- monoclinic CuZn₃W₄O₁₆ in P2, No. 3: r2SCAN+U atomic volume 11 Å³/atom
- cubic TiNbMoAl in F-43m, No. 216: r2SCAN meta-GGA atomic volume 16 Å³/atom
- Bi2TiO5 in C2/c: r2SCAN meta-GGA atomic volume 16 Å³/atom
- Hf3TaNi2 in Fmm2: r2SCAN meta-GGA atomic volume 17 Å³/atom